Computed values

Q: What does scalar-relativistic LDA give for a pair of neutral V and Hf atoms in vacuum (lowest state found, E(AB) − E(A) − E(B)) (remark: not checked against measurements)?
A: The interaction energy at a separation of 0.3 Å is 9219.9 eV, the interaction energy at a separation of 0.35 Å is 6129.8 eV, the interaction energy at a separation of 0.4 Å is 4165.2 eV, the interaction energy at a separation of 0.45 Å is 2889.2 eV, the interaction energy at a separation of 0.5 Å is 2055.7 eV and the interaction energy at a separation of 0.6 Å is 1109.1 eV.

Q: What does scalar-relativistic Hartree-Fock give for a pair of neutral Ne and Ti atoms in vacuum (lowest state found, E(AB) − E(A) − E(B)) (remark: not checked against measurements)?
A: The interaction energy at a separation of 0.4 Å is 989.3 eV, the interaction energy at a separation of 0.45 Å is 718.1 eV, the interaction energy at a separation of 0.5 Å is 519.4 eV, the interaction energy at a separation of 0.6 Å is 284.0 eV, the interaction energy at a separation of 0.7 Å is 167.2 eV and the interaction energy at a separation of 0.8 Å is 106.0 eV.

Q: What does scalar-relativistic ωB97M-V give for a pair of neutral P and Mo atoms in vacuum (lowest state found, E(AB) − E(A) − E(B)) (remark: not checked against measurements)?
A: The interaction energy at a separation of 1.1 Å is 67.73 eV, the interaction energy at a separation of 1.2 Å is 42.34 eV, the interaction energy at a separation of 1.3 Å is 26.22 eV, the interaction energy at a separation of 1.4 Å is 15.31 eV, the interaction energy at a separation of 1.5 Å is 8.134 eV and the interaction energy at a separation of 1.6 Å is 3.450 eV.

Q: What does scalar-relativistic LDA give for a pair of neutral S and Br atoms in vacuum (lowest state found, E(AB) − E(A) − E(B)) (remark: not checked against measurements)?
A: The interaction energy at a separation of 0.2 Å is 10437.1 eV, the interaction energy at a separation of 0.25 Å is 6417.0 eV, the interaction energy at a separation of 0.3 Å is 4160.3 eV, the interaction energy at a separation of 0.35 Å is 2841.4 eV, the interaction energy at a separation of 0.4 Å is 2033.6 eV and the interaction energy at a separation of 0.45 Å is 1503.6 eV.

Task: estimate the scalar-relativistic ωB97M-V result for a pair of neutral Fe and Ba atoms in vacuum (lowest state found, E(AB) − E(A) − E(B)) (remark: not checked against measurements).
Answer: interaction energy at a separation of 0.3 Å 8869.3 eV, interaction energy at a separation of 0.35 Å 5971.1 eV, interaction energy at a separation of 0.4 Å 4185.3 eV, interaction energy at a separation of 0.45 Å 2977.4 eV, interaction energy at a separation of 0.5 Å 2122.4 eV and interaction energy at a separation of 0.6 Å 1145.7 eV

Q: What does scalar-relativistic Hartree-Fock give for a pair of neutral Br and Mo atoms in vacuum (lowest state found, E(AB) − E(A) − E(B)) (remark: not checked against measurements)?
A: The interaction energy at a separation of 0.3 Å is 9230.7 eV, the interaction energy at a separation of 0.35 Å is 6153.5 eV, the interaction energy at a separation of 0.4 Å is 4297.6 eV, the interaction energy at a separation of 0.45 Å is 3135.2 eV, the interaction energy at a separation of 0.5 Å is 2252.9 eV and the interaction energy at a separation of 0.6 Å is 1206.7 eV.

Q: What does scalar-relativistic LDA give for a pair of neutral Co and As atoms in vacuum (lowest state found, E(AB) − E(A) − E(B)) (remark: not checked against measurements)?
A: The interaction energy at a separation of 2 Å is -3.662 eV.

Task: estimate the scalar-relativistic CCSD(T) result for a pair of neutral V and La atoms in vacuum (lowest state found, E(AB) − E(A) − E(B)) (remark: not checked against measurements).
Answer: interaction energy at a separation of 1.5 Å 15.03 eV, interaction energy at a separation of 1.6 Å 8.450 eV, interaction energy at a separation of 2 Å -0.722 eV and interaction energy at a separation of 2.2 Å -1.444 eV

Q: What does scalar-relativistic r²SCAN give for a pair of neutral Mg and Hg atoms in vacuum (lowest state found, E(AB) − E(A) − E(B)) (remark: not checked against measurements)?
A: The interaction energy at a separation of 0.25 Å is 9082.9 eV, the interaction energy at a separation of 0.3 Å is 5829.0 eV, the interaction energy at a separation of 0.35 Å is 3932.9 eV, the interaction energy at a separation of 0.4 Å is 2753.2 eV, the interaction energy at a separation of 0.45 Å is 1972.0 eV and the interaction energy at a separation of 0.5 Å is 1436.0 eV.

Q: What does scalar-relativistic ωB97M-V give for a pair of neutral V and Kr atoms in vacuum (lowest state found, E(AB) − E(A) − E(B)) (remark: not checked against measurements)?
A: The interaction energy at a separation of 0.6 Å is 803.9 eV, the interaction energy at a separation of 0.7 Å is 493.8 eV, the interaction energy at a separation of 0.8 Å is 310.2 eV, the interaction energy at a separation of 0.9 Å is 196.2 eV, the interaction energy at a separation of 1 Å is 127.1 eV and the interaction energy at a separation of 1.1 Å is 84.13 eV.

Task: estimate the scalar-relativistic CCSD(T) result for an isolated pair of neutral B and Sr atoms (lowest electronic state found, relative to the separate atoms) (remark: not checked against measurements).
Answer: interaction energy at a separation of 0.9 Å 69.49 eV, interaction energy at a separation of 1 Å 44.67 eV, interaction energy at a separation of 1.1 Å 29.08 eV, interaction energy at a separation of 1.2 Å 19.40 eV, interaction energy at a separation of 1.3 Å 13.35 eV and interaction energy at a separation of 1.4 Å 9.484 eV

Q: What does scalar-relativistic r²SCAN give for a pair of neutral F and Sn atoms in vacuum (lowest state found, E(AB) − E(A) − E(B)) (remark: not checked against measurements)?
A: The interaction energy at a separation of 0.5 Å is 901.3 eV, the interaction energy at a separation of 0.6 Å is 504.8 eV, the interaction energy at a separation of 0.7 Å is 298.1 eV, the interaction energy at a separation of 0.8 Å is 184.3 eV, the interaction energy at a separation of 0.9 Å is 117.0 eV and the interaction energy at a separation of 1 Å is 73.33 eV.

Q: What does scalar-relativistic PBE0 give for a pair of neutral Ar and Lu atoms in vacuum (lowest state found, E(AB) − E(A) − E(B)) (remark: not checked against measurements)?
A: The interaction energy at a separation of 1.3 Å is 43.39 eV, the interaction energy at a separation of 1.4 Å is 30.20 eV, the interaction energy at a separation of 1.5 Å is 21.12 eV, the interaction energy at a separation of 1.6 Å is 14.78 eV, the interaction energy at a separation of 1.8 Å is 7.232 eV and the interaction energy at a separation of 2 Å is 3.599 eV.

Task: estimate the scalar-relativistic ωB97M-V result for a pair of neutral K and Sn atoms in vacuum (lowest state found, E(AB) − E(A) − E(B)) (remark: not checked against measurements).
Answer: interaction energy at a separation of 0.6 Å 992.6 eV, interaction energy at a separation of 0.7 Å 585.2 eV, interaction energy at a separation of 0.8 Å 360.9 eV, interaction energy at a separation of 0.9 Å 234.5 eV, interaction energy at a separation of 1 Å 158.1 eV and interaction energy at a separation of 1.1 Å 108.9 eV

Q: What does scalar-relativistic ωB97M-V give for a pair of neutral Ni and W atoms in vacuum (lowest state found, E(AB) − E(A) − E(B)) (remark: not checked against measurements)?
A: The interaction energy at a separation of 0.35 Å is 7390.3 eV, the interaction energy at a separation of 0.4 Å is 4973.9 eV, the interaction energy at a separation of 0.45 Å is 3464.3 eV, the interaction energy at a separation of 0.5 Å is 2480.4 eV, the interaction energy at a separation of 0.6 Å is 1326.6 eV and the interaction energy at a separation of 0.7 Å is 716.1 eV.

Task: estimate the scalar-relativistic MP2 result for an isolated pair of neutral Sc and Sr atoms (lowest electronic state found, relative to the separate atoms) (remark: not checked against measurements).
Answer: interaction energy at a separation of 1.5 Å 20.93 eV, interaction energy at a separation of 1.6 Å 14.83 eV, interaction energy at a separation of 1.8 Å 7.792 eV, interaction energy at a separation of 2.6 Å 1.415 eV and interaction energy at a separation of 3 Å 0.871 eV

Q: What does scalar-relativistic LDA give for a pair of neutral Li and Ne atoms in vacuum (lowest state found, E(AB) − E(A) − E(B)) (remark: not checked against measurements)?
A: The interaction energy at a separation of 2 Å is 0.073 eV, the interaction energy at a separation of 2.2 Å is 0.041 eV, the interaction energy at a separation of 2.4 Å is 0.021 eV, the interaction energy at a separation of 2.6 Å is 0.006 eV and the interaction energy at a separation of 2.8 Å is -0.006 eV.

Task: estimate the scalar-relativistic PBE0 result for an isolated pair of neutral N and Te atoms (lowest electronic state found, relative to the separate atoms) (remark: not checked against measurements).
Answer: interaction energy at a separation of 0.45 Å 1032.6 eV, interaction energy at a separation of 0.5 Å 766.4 eV, interaction energy at a separation of 0.6 Å 434.9 eV, interaction energy at a separation of 0.7 Å 259.0 eV, interaction energy at a separation of 0.8 Å 161.6 eV and interaction energy at a separation of 0.9 Å 103.7 eV

Q: What does scalar-relativistic MP2 give for a pair of neutral C and Ba atoms in vacuum (lowest state found, E(AB) − E(A) − E(B)) (remark: not checked against measurements)?
A: The interaction energy at a separation of 0.45 Å is 943.9 eV, the interaction energy at a separation of 0.5 Å is 701.8 eV, the interaction energy at a separation of 0.6 Å is 404.2 eV, the interaction energy at a separation of 0.7 Å is 246.9 eV, the interaction energy at a separation of 0.8 Å is 157.2 eV and the interaction energy at a separation of 0.9 Å is 101.0 eV.

Task: estimate the scalar-relativistic LDA result for a pair of neutral Te and Hg atoms in vacuum (lowest state found, E(AB) − E(A) − E(B)) (remark: not checked against measurements).
Answer: interaction energy at a separation of 0.9 Å 550.8 eV, interaction energy at a separation of 1 Å 348.6 eV, interaction energy at a separation of 1.1 Å 221.3 eV, interaction energy at a separation of 1.2 Å 141.1 eV, interaction energy at a separation of 1.3 Å 90.41 eV and interaction energy at a separation of 1.4 Å 58.06 eV

Task: estimate the scalar-relativistic Hartree-Fock result for a pair of neutral Na and W atoms in vacuum (lowest state found, E(AB) − E(A) − E(B)) (remark: not checked against measurements; lacks spin-orbit coupling, which matters here).
Answer: interaction energy at a separation of 0.9 Å 147.9 eV, interaction energy at a separation of 1 Å 99.50 eV, interaction energy at a separation of 1.1 Å 67.16 eV, interaction energy at a separation of 1.2 Å 45.00 eV, interaction energy at a separation of 1.3 Å 30.67 eV and interaction energy at a separation of 1.4 Å 21.17 eV

Task: estimate the scalar-relativistic CCSD(T) result for a pair of neutral Zn and Xe atoms in vacuum (lowest state found, E(AB) − E(A) − E(B)) (remark: not checked against measurements).
Answer: interaction energy at a separation of 1 Å 179.6 eV, interaction energy at a separation of 1.1 Å 115.3 eV, interaction energy at a separation of 1.2 Å 76.32 eV, interaction energy at a separation of 1.3 Å 51.74 eV, interaction energy at a separation of 1.4 Å 35.70 eV and interaction energy at a separation of 1.5 Å 24.95 eV

Q: What does scalar-relativistic LDA give for a pair of neutral Ca and Fe atoms in vacuum (lowest state found, E(AB) − E(A) − E(B)) (remark: not checked against measurements)?
A: The interaction energy at a separation of 0.5 Å is 983.5 eV, the interaction energy at a separation of 0.6 Å is 524.0 eV, the interaction energy at a separation of 0.7 Å is 280.5 eV, the interaction energy at a separation of 0.8 Å is 157.6 eV, the interaction energy at a separation of 0.9 Å is 92.16 eV and the interaction energy at a separation of 1 Å is 54.99 eV.

Q: What does scalar-relativistic MP2 give for a pair of neutral Cr and Xe atoms in vacuum (lowest state found, E(AB) − E(A) − E(B)) (remark: not checked against measurements)?
A: The interaction energy at a separation of 0.45 Å is 2820.5 eV, the interaction energy at a separation of 0.5 Å is 2049.7 eV, the interaction energy at a separation of 0.6 Å is 1113.0 eV, the interaction energy at a separation of 0.7 Å is 655.4 eV, the interaction energy at a separation of 0.8 Å is 412.0 eV and the interaction energy at a separation of 0.9 Å is 269.2 eV.

Task: estimate the scalar-relativistic CCSD(T) result for an isolated pair of neutral Li and Re atoms (lowest electronic state found, relative to the separate atoms) (remark: not checked against measurements; lacks spin-orbit coupling, which matters here).
Answer: interaction energy at a separation of 1.3 Å 8.406 eV, interaction energy at a separation of 1.4 Å 6.105 eV, interaction energy at a separation of 1.5 Å 4.660 eV, interaction energy at a separation of 1.6 Å 3.256 eV, interaction energy at a separation of 1.8 Å 1.395 eV and interaction energy at a separation of 2 Å 0.413 eV

Task: estimate the scalar-relativistic ωB97M-V result for an isolated pair of neutral Cl and Ga atoms (lowest electronic state found, relative to the separate atoms) (remark: not checked against measurements).
Answer: interaction energy at a separation of 1.1 Å 50.59 eV, interaction energy at a separation of 1.2 Å 31.93 eV, interaction energy at a separation of 1.3 Å 19.17 eV, interaction energy at a separation of 1.4 Å 10.53 eV, interaction energy at a separation of 1.5 Å 4.759 eV and interaction energy at a separation of 1.6 Å 0.965 eV

Task: estimate the scalar-relativistic ωB97M-V result for a pair of neutral F and Zn atoms in vacuum (lowest state found, E(AB) − E(A) − E(B)) (remark: not checked against measurements).
Answer: interaction energy at a separation of 1 Å 35.55 eV, interaction energy at a separation of 1.1 Å 19.20 eV, interaction energy at a separation of 1.2 Å 9.359 eV, interaction energy at a separation of 1.3 Å 3.564 eV, interaction energy at a separation of 1.4 Å 0.243 eV and interaction energy at a separation of 1.5 Å -1.580 eV

Q: What does scalar-relativistic Hartree-Fock give for a pair of neutral He and Cl atoms in vacuum (lowest state found, E(AB) − E(A) − E(B)) (remark: not checked against measurements)?
A: The interaction energy at a separation of 0.6 Å is 68.65 eV, the interaction energy at a separation of 0.7 Å is 40.83 eV, the interaction energy at a separation of 0.8 Å is 25.98 eV, the interaction energy at a separation of 0.9 Å is 17.88 eV, the interaction energy at a separation of 1 Å is 12.79 eV and the interaction energy at a separation of 1.1 Å is 9.303 eV.

Task: estimate the scalar-relativistic LDA result for a pair of neutral F and S atoms in vacuum (lowest state found, E(AB) − E(A) − E(B)) (remark: not checked against measurements).
Answer: interaction energy at a separation of 1.4 Å -4.240 eV

Task: estimate the scalar-relativistic LDA result for a pair of neutral Ti and Bi atoms in vacuum (lowest state found, E(AB) − E(A) − E(B)) (remark: not checked against measurements; lacks spin-orbit coupling, which matters here).
Answer: interaction energy at a separation of 1.1 Å 130.4 eV, interaction energy at a separation of 1.2 Å 87.33 eV, interaction energy at a separation of 1.3 Å 57.61 eV, interaction energy at a separation of 1.4 Å 37.81 eV, interaction energy at a separation of 1.5 Å 24.69 eV and interaction energy at a separation of 1.6 Å 15.73 eV

Task: estimate the scalar-relativistic r²SCAN result for a pair of neutral H and Te atoms in vacuum (lowest state found, E(AB) − E(A) − E(B)) (remark: not checked against measurements).
Answer: interaction energy at a separation of 0.25 Å 687.8 eV, interaction energy at a separation of 0.3 Å 463.7 eV, interaction energy at a separation of 0.35 Å 320.7 eV, interaction energy at a separation of 0.4 Å 227.6 eV, interaction energy at a separation of 0.45 Å 165.9 eV and interaction energy at a separation of 0.5 Å 124.0 eV

Q: What does scalar-relativistic r²SCAN give for a pair of neutral Ru and Os atoms in vacuum (lowest state found, E(AB) − E(A) − E(B)) (remark: not checked against measurements)?
A: The interaction energy at a separation of 0.4 Å is 7582.5 eV, the interaction energy at a separation of 0.45 Å is 5260.7 eV, the interaction energy at a separation of 0.5 Å is 3716.9 eV, the interaction energy at a separation of 0.6 Å is 2001.0 eV, the interaction energy at a separation of 0.7 Å is 1145.8 eV and the interaction energy at a separation of 0.8 Å is 666.8 eV.